First-principles data

In experiments on As3Se2 (amorphous), the optical gap is 1.85 eV (film, unimplanted, optical absorption). As3Se2 [R-3m] was studied in r²SCAN+D4, where its computed band gap equals 0.0 eV.
the Ca2NbO4 (111) surface [Pbam, #55] was studied in DFT (r2SCAN), where its γ_surf equals 1.0 J/m^2.
chalcopyrite MgGeAs2 (bands: hse06, direction: fastest, kelvin: 300, field: 100, length: 50, height: 0.5) was studied in ensemble Monte Carlo (on r²SCAN's valleys corrected by HSE06, with an input set by hand) (remark: with an input chosen by hand), where its average electron velocity over the first 50 nm at 100 kV/cm equals 3.87 10⁷ cm/s and its Monte Carlo electron mobility along the field equals 3300 cm²/Vs.
Within DFT (r2SCAN), ScAlCO [P63mc, #186] is found to have a mass density of 3.58 g/cm3, a signed distance to the hull of all other phases (positive above) of -36 meV per atom and a cohesive energy per atom of 6.45 eV/atom.